C13H7Cl3O3 (space group P-1) | r²SCAN+rVV10 | effective electron mass along a direction 4° from [010]: 2.2 m_e | electron effective mass along a direction 14° from the reciprocal axis c*: 11 m_e
FePdIrO6 (space group P-31c) | r²SCAN+U | plasma frequency ωp: 1.59 eV | rms Fermi velocity ⟨v_F²⟩^(1/2): 2.03 ×10⁵ m/s | ρ0 × λ: 42.9 ×10⁻¹⁶ Ω m² | smallest principal plasma frequency: 1.34 eV | maximum plasma energy ħω_p: 1.99 eV | resistivity–mean free path product along the best axis: 28.4 ×10⁻¹⁶ Ω m²